ordered Zn0.5Hg0.5Pb4Se4Te (space group Amm2, No. 38)
functional: PET-OMAD-S (machine-learned potential)
formation energy from the elements: -0.40 eV/atom

BaVRuO6 (space group P312)
functional: DFT-PBEsol
remark: not the ground state
formation energy from the elements: -2.02 eV/atom

ordered Al0.5Ga1.5S3 (space group Cm, No. 8)
functional: DFT-PBEsol
formation energy from the elements: -0.76 eV/atom

PdAu2Al6 (space group Immm, No. 71)
functional: DFT-r2SCAN
formation energy from the elements: -0.54 eV/atom

LaY5AsP5 (space group P1)
functional: BEEF-vdW
remark: doubtful: it includes the strain energy of another functional's geometry
formation energy from the elements: -1.62 eV/atom

La4PtPd3 (space group Pmm2, No. 25)
functional: PET-OMat-S (machine-learned potential)
formation energy from the elements: -0.92 eV/atom

Ga2S2Te (space group R-3m, No. 166), free-standing 2D crystal, 1 layer
functional: r²SCAN+D3(BJ)
formation energy from the elements: -0.46 eV/atom

Hf3Cu4Ge2 (space group P-62m, No. 189)
functional: r²SCAN-L
formation energy from the elements: -0.41 eV/atom

Ta2Ti3WRu6 (space group Immm)
functional: DFT-PBEsol
formation energy from the elements: -0.44 eV/atom

Mg4Zr4Cu3AgIn4 (space group P-43m)
functional: DFT-r2SCAN
formation energy from the elements: -0.15 eV/atom

Zr3N2 (space group R-3c)
functional: DFT-PBEsol
formation energy from the elements: -1.62 eV/atom

Sr2Ag6Sn (space group P-3m1, No. 164)
functional: DFT-HSE06
remark: doubtful: it includes the strain energy of another functional's geometry
formation energy from the elements: -0.23 eV/atom

MgCd3Te2Se2 (space group Cmm2)
functional: DFT-r2SCAN
formation energy from the elements: -0.79 eV/atom

Ti2Ru3Ga (space group P4/mmm, No. 123)
functional: r²SCAN+SOC
remark: doubtful: it includes the strain energy of another functional's geometry
formation energy from the elements: -0.74 eV/atom

ordered PbCdS1.5Te0.5 (space group Cm, No. 8)
functional: DFT-HSE06
formation energy from the elements: -0.53 eV/atom

Ti3Ga2O (space group P4132)
functional: vdW-DF2
remark: doubtful: it includes the strain energy of another functional's geometry
formation energy from the elements: -1.08 eV/atom

CsKLiAlH6 (space group F-43m, No. 216)
functional: AM05
formation energy from the elements: -0.20 eV/atom

CaIrIn2 (space group Cmcm, No. 63)
functional: DFT-r2SCAN
formation energy from the elements: -0.56 eV/atom

Ca2ScCuO6 (space group Fm-3m, No. 225)
functional: DFT-r2SCAN
formation energy from the elements: -2.25 eV/atom

InAlTe3 (space group Cmc21, No. 36)
functional: r²SCAN+D3(BJ)
formation energy from the elements: -0.45 eV/atom

Ga2Al2P3Sb (space group P3m1)
functional: DFT-PBEsol
formation energy from the elements: -0.35 eV/atom

Al2GaB3N6 (space group P31m)
functional: PET-MAD-S 1.6 (machine-learned potential)
formation energy from the elements: -0.94 eV/atom

Nb2VS6 (space group Cm, No. 8)
functional: vdW-DF2
formation energy from the elements: -1.11 eV/atom

HfPtSi (space group Pnma, No. 62)
functional: DFT-HSE06
formation energy from the elements: -1.26 eV/atom

ordered In0.6Al0.2Ga0.2Sb0.2As0.8 (space group Cm, No. 8)
functional: DFT-r2SCAN
formation energy from the elements: -0.39 eV/atom

Co2CuAg3Al4 (space group Amm2, No. 38)
functional: DFT-PBEsol
formation energy from the elements: 0.17 eV/atom

Sr4MoWO8 (space group Cmmm)
functional: DFT-PBEsol
remark: doubtful
formation energy from the elements: -2.60 eV/atom

MgMnIn4Se8 (space group R3m, No. 160)
functional: DFT-r2SCAN
remark: doubtful: it includes the strain energy of another functional's geometry
formation energy from the elements: -0.82 eV/atom

SnO2 (space group Pnma, No. 62)
functional: DFT-PBEsol
formation energy from the elements: -1.64 eV/atom
lab value: SnO2 (tetragonal, P42/mnm): formation enthalpy = -580.7 kJ/mol (298 K)

ordered BiSbSTe0.5Se1.5 (space group Cm, No. 8)
functional: PET-OMat-S+D3(BJ) (machine-learned potential)
formation energy from the elements: -0.30 eV/atom

Lu4C3 (space group I-43d, No. 220)
functional: DFT-HSE06
formation energy from the elements: -0.43 eV/atom

ZrNb4TaGe4 (space group P4/m)
functional: MS-PBEl
remark: doubtful: it includes the strain energy of another functional's geometry
formation energy from the elements: -0.55 eV/atom